Computed values

| compound | space group | system | method | remark | result |
|---|---|---|---|---|---|
| isolated slab with 6 metal-atom layers built from bulk ferroelectric Pca21 Hf₀.₅Zr₀.₅O₂ in the (001) orientation | - | P ∥ c, alternating Hf/Zr planes, 1 × (NH₂⁻ on the P+ face, H⁺ on the P− face) adsorbed per 26 Å² | r²SCAN on r²SCAN+rVV10 geometries | not checked against measurements | surface energy (mean of both faces, relative to the crystal and free NH3 at 0 K) 1.46 J/m²; energy relative to the bulk monoclinic (P21/c) phase and free NH3 at 0 K 456.8 meV per cation; energy of the crystal that it was cut from relative to the bulk monoclinic (P21/c) phase 55.3 meV per cation |
| Al₅W | P6₃22 | (10-11) surface plane, outer planes as cut: W/Al/Al/Al at depths of 0.0/0.3/0.6/1.0 Å | optB88-vdW//rev-vdW-DF2 | not checked against measurements | surface energy (at mid-range chemical potentials) 2.18 J/m² |
| unsupported (110) slab of rutile TiO₂ (space group P42/mnm) containing 2 cation layers | - | zero adsorbate coverage | r²SCAN+rVV10 | not checked against measurements | surface energy (mean of both faces) 0.72 J/m²; magnitude of the difference between its faces' vacuum levels 0.00 eV |
| rhodium aluminide | Pm-3m | (210) surface plane, outer planes as cut: Rh/Al/Rh/Al at depths of 0.0/0.7/1.3/2.0 Å | RPBE//rev-vdW-DF2 | not checked against measurements | surface energy (at mid-range chemical potentials) 2.08 J/m² |